ordered PtSi<sub>0.25</sub>Ge<sub>0.75</sub> (space group Pm), at 6 GPa; SCAN; density of states within about 0.2 eV of the Fermi level 0.217 states/eV per atom
ordered Zr<sub>0.5</sub>Ti<sub>0.5</sub>N (space group P4/mmm), at 1.5 GPa; GGA-PBEsol; density of states within about 0.2 eV of the Fermi level 0.409 states/eV per atom; mean Fermi velocity 7.362 10⁵ m/s
C<sub>2</sub>HfTa (space group R3m), on the lattice of TiTaC2; GGA-PBE; density of states within about 0.2 eV of the Fermi level 0.328 states/eV per atom; mean Fermi velocity 5.396 10⁵ m/s
Ag<sub>2</sub>AlLi (space group P4/mmm); PBE+SOC; density of states within about 0.2 eV of the Fermi level 0.255 states/eV per atom; mean Fermi velocity 12.07 10⁵ m/s
HfW2MoN4 (space group P3m1), +4.5% shear strain between [1-100] and [11-20]; AM05; density of states within about 0.2 eV of the Fermi level 0.364 states/eV per atom
LuNi2B2C (space group I4/mmm), +3% biaxial strain in the (001) plane; GGA-PBEsol; density of states within about 0.2 eV of the Fermi level 0.437 states/eV per atom; energy relative to the unstrained cell 15.92 meV/atom; mean in-plane stress, positive in tension 7.757 GPa
Fe<sub>4</sub>NbZr (space group F-43m); GGA-PBE; density of states within about 0.2 eV of the Fermi level 1.155 states/eV per atom; spin polarisation near the Fermi level -31.77 %; largest spin moment on one atom 1.693 μB
HfSe2 (space group P-3m1), on the lattice of HfS2; rev-vdW-DF2; density of states within about 0.2 eV of the Fermi level 0.087 states/eV per atom
Ge<sub>2</sub>TaW (space group R-3m); GGA-PBEsol; density of states within about 0.2 eV of the Fermi level 0.855 states/eV per atom; mean Fermi velocity 3.782 10⁵ m/s
Ti3Co3SnSi2 (space group P-62m); SCAN; density of states within about 0.2 eV of the Fermi level 0.724 states/eV per atom
Ba<sub>2</sub>O<sub>6</sub>SnTa (space group P4/mmm), +2.4% biaxial strain in the (001) plane; GGA-PBEsol; density of states within about 0.2 eV of the Fermi level 0.101 states/eV per atom; energy relative to the unstrained cell 15.76 meV/atom; mean in-plane stress, positive in tension 7.170 GPa
GePd<sub>3</sub>Si<sub>2</sub>Ti<sub>3</sub> (space group P-62m); LDA; density of states within about 0.2 eV of the Fermi level 0.530 states/eV per atom
ordered W<sub>0.2</sub>Mo<sub>0.8</sub> (space group I4/m); LDA; density of states within about 0.2 eV of the Fermi level 0.570 states/eV per atom
HfS<sub>2</sub>Se<sub>2</sub>V, 2D form; LDA; density of states within about 0.2 eV of the Fermi level 0.570 states/eV per atom; spin polarisation near the Fermi level 75.28 %; largest spin moment on one atom 0.983 μB
GeIn<sub>2</sub>S<sub>2</sub>Te<sub>2</sub> (space group Imm2); GGA-PBEsol; density of states within about 0.2 eV of the Fermi level 0.290 states/eV per atom
In3PSb2 (space group P3m1); AM05; density of states within about 0.2 eV of the Fermi level 0.047 states/eV per atom